Cs₄MgCd₅Te₈ in I222, orthorhombic | r²SCAN+rVV10 | shear modulus: 11 GPa | modulus of elasticity in tension: 27 GPa
TbScPd in I4₁/amd, tetragonal | r2SCAN | formation energy per atom: -0.63 eV atom⁻¹
Ba₄Sr₄Ca₄H₅F₁₉ (02-21) in P3m1, trigonal | r2SCAN (remark: may be polar) | E_surf: 0.46 J m-2
Ca₂Mg₄P₃Cl₃ (0001) in P-3, trigonal | r2SCAN | E_vac − E_VBM: 5.73 eV
MgPdBi (10-12) in P6₃/mmc, hexagonal | r²SCAN+rVV10 (remark: perhaps lowered by a distortion) | E_surf: 0.37 J m-2
BiPtTe in Pca21 | r2SCAN | average volume per atom: 25.3 Å3/atom
HgZn₂Si₃As₆ in Pna2₁, orthorhombic | r2SCAN | formation energy per atom: -0.19 eV atom⁻¹
Y4GaTe3 in P2/c, (10-1) surface | RPBE | DFT-RPBE adsorption energy Ead of molecularly adsorbed NH₃: -0.76 eV